RuCuSr₂O₆ in I4/m / r2SCAN+U / electrons per atom (filled shells, Cu 3d) 9.1 / band centre from the Fermi level (filled shells, Cu 3d) -3.82 eV / electrons per atom (filled shells, Ru 4d) 5.4 / band centre from the Fermi level (filled shells, Ru 4d) -4.87 eV / electrons per atom (filled shells, O 2p) 5.0 / band centre from the Fermi level (filled shells, O 2p) -2.82 eV
Ca2AmSbO6 in Pc / r2SCAN meta-GGA / electrons per atom (filled shells, Am 6d) 1.2 / band centre from the valence band top (filled shells, Am 6d) -3.94 eV / electrons per atom (filled shells, Am 5f) 6.2 / band centre from the valence band top (filled shells, Am 5f) -0.56 eV / electrons per atom (filled shells, Sb 5s) 0.7 / band centre from the valence band top (filled shells, Sb 5s) -8.77 eV